Computed values

We ran HSE06 + spin-orbit coupling on electron carriers in H1 O5 Rb5 Si1 in C2/m and found that its thermoelectric power at 600 K and a carrier density of 1e+18 cm⁻³ is -483 μV/K, its thermoelectric power at 600 K and a carrier density of 1e+19 cm⁻³ is -288 μV/K and its thermoelectric power at 600 K and a carrier density of 1e+20 cm⁻³ is -115 μV/K.
When Co2 O8 P2 Sr1 in P1̄ (at 600 kelvin) is calculated with r²SCAN+U, the lattice thermal conductivity κ_L is 1.3 W/m-K, the κ_lat without phonon-isotope scattering is 1.3 W/m-K, the lattice thermal conductivity including grain-boundary scattering (100 nm grains) is 1.2 W/m-K, the lattice thermal diffusivity is 0.49 mm²/s, the constant-volume heat capacity is 2.67 MJ/(m³ K) and the heat-capacity-weighted anharmonic linewidth-to-frequency ratio in percent is 7.7.